HSE06 gives O_i in a melt-quenched a-InGaZnO<sub>4</sub> model, dT/dt = -270 K/ps during the quench (at a site where it rests at charge 0 as a peroxide ion, with O bonded to Zn at 2.00 Å, In at 2.09 Å, and O bonded to In at 2.12 Å, Zn at 2.27 Å, Zn at 2.32 Å, Fermi level at the conduction band minimum, against ½O2) (remark: a learned potential made the glass; not checked against measurements, and a related check on crystals missed; one site in one model) a defect formation energy, q = 0 of 0.80 eV.
ωB97M-V//r2SCAN+rVV10 gives the reaction [C8H17O3P]H* + RuO4 → [C8H17O3P]ORuO2(OH)* at a full inhibitor layer of octylphosphonic acid (bound by OctPO3H2 + OH* → PC8H18O3* + H2O; 0.7 per nm²) on methylated amorphous SiO<sub>2</sub> with 2.8 × 10¹⁴ Si-CH<sub>3</sub>/cm² and 1.4 × 10¹⁴ OH/cm² (SiOCH model) (simulation cell cross-section 1.45 nm²) (remark: not checked against measurements; one patch of a glass that a learned potential made; the slab may have a lower form) an E(adsorbed products) − E(separated reactants) of -2.71 eV.